{"formula": "tellurium(IV) bromide", "sg": "C2/c, No. 15", "case": "neutral bromine vacancy defect (Vac_Br) (1-fold site), 30-atom simulation cell, Te-rich chemical potentials", "xc": "PET-OMat-S+D3(BJ) (machine-learned potential)", "formation energy [eV]": 0.7}
{"formula": "Cr2Rh3Zn(101) slab", "sg": "P4/mmm, No. 123", "case": "thickness t = 8.5 Å", "xc": "HSE12s", "remark": "doubtful", "work function [eV]": 3.9}
{"formula": "C5Zr6", "sg": "C2/m, No. 12", "xc": "PET-MAD-S 1.6 (machine-learned potential)", "remark": "without LO-TO splitting", "highest zone-center phonon frequency [cm-1]": 640}
{"formula": "silver tetracyanoborate", "sg": "P-43m, No. 215", "case": "boron-site chromium (Cr_B), 1-in-4 replacement", "xc": "r2SCAN+rVV10", "net spin moment of the cell [μB]": 3, "largest spin moment on one atom [μB]": 2.454}